DFT results

According to PBE0-D3(BJ), gaseous PtCl2(PMe3)2 has a Pt-Cl distance (centre to ligand) of 2.309 Å, a Pt-P distance (centre to ligand) of 2.292 Å, an intrinsic atomic orbital charge on the central Pt of 0.33 e and a Bader charge on the central Pt of 0.21 e.
At the r2SCAN+rVV10 level, the reaction Hf(NMe2)4 → Hf(NMe2)3* + NMe2* (Hf(NMe2)4 = tetrakis(dimethylamido)hafnium) at a full inhibitor layer of methanethiol (bound by MeSH → CH3S* + ½ H2; 6.3 per nm²) on Ru(0001) (clean surface) (1.57 nm² cell) (remark: not checked against measurements; an unconfirmed saddle; the inhibitors move aside, over an unknown barrier) shows a transition-state energy (relative to the separated reactants) of 1.46 eV, an activation barrier (from the adsorbed state) of 2.18 eV and a shift of the transition-state energy by the inhibitor (inhibited less uninhibited surface, each at its best site) of 4.65 eV.